Si vacancy with added 3 H near the interface of pseudomorphic Si0.75Ge0.25 on Si(001), 3.4 Å into the Si0.75Ge0.25 from interface 1 by r2SCAN meta-GGA (remark: one site in one model; a nearby site is lower; a lower state of another sort isn't counted; not checked against measurements) → binding energy (positive if bound) relative to 3 free H atoms (charge 0 before and after) 8.88 eV, binding energy (positive if bound) relative to 3 free H atoms (charge -1 before and after) 8.83 eV, binding energy (positive if bound) relative to 3 free H atoms (Fermi level at the VBM of Si0.75Ge0.25) 8.88 eV
Ga vacancy with added 3 H near the interface of Al2SiO5 on GaN(0001), 3.5 Å into the GaN from interface 1, the Ga face, (0001), of GaN against Al2SiO5 by HSE06 hybrid DFT (remark: one site in one model; includes a wider rearrangement of the stack; not checked against measurements) → binding energy (positive if bound) relative to 3 free H atoms (charge +1 before and after) 12.48 eV
Ga vacancy with added 3 H near the interface of Si3N4 on the polar faces of Al0.25Ga0.75N, 3.2 Å into the Al0.25Ga0.75N from interface 1, the metal face, (0001), of Al0.25Ga0.75N against Si3N4 by r2SCAN meta-GGA (remark: one site in one model; the defect moves or rebonds away from this site; not checked against measurements) → binding energy (positive if bound) relative to 3 free H atoms (Fermi level at the VBM of Al0.25Ga0.75N) 13.02 eV